| crystal | space group | case | theory | calculated bandgap [eV] |
|---|---|---|---|---|
| NiCoPt2 | Cmmm | +1% biaxial strain in the (010) plane | vdW-DF-cx | 0.00 |
| GeSi5 | No. 51 | at 4.5 GPa | HSEsol | 1.06 |